DFT results

r²SCAN+D3(BJ) run on Sb3AsSe3 in R-3m finished: volume = 27 Å³/atom
GGA-PBEsol run on Cd4SSe2Te in I-42m (remark: doubtful) finished: mean electronic relative permittivity = 8.292, long-wavelength refractive index (mean over directions) = 2.880
r²SCAN+SOC run on ZnRhMg5 in P4/mmm finished: volume = 20 Å³/atom
rev-vdW-DF2 run on ordered TaPtS3Te0.5Se0.5 in Cm finished: density of states within about 0.4 eV of the Fermi level = 0.409 states/eV per atom
DFT-LDA run on Hf4C2AsS in P-6m2 finished: energy of formation = -1.3 eV/atom
PET-OMAD-S (machine-learned potential) run on SiTe2 in Pa-3, +0.8% uniaxial strain along [111] finished: volume = 26 Å³/atom
rVV10 run on C7H5As in Pc finished: volume = 12 Å³/atom
GGA-PBEsol run on stannite ZnCu2GeS4 finished: energy relative to the I-4 order = 4.200 meV/atom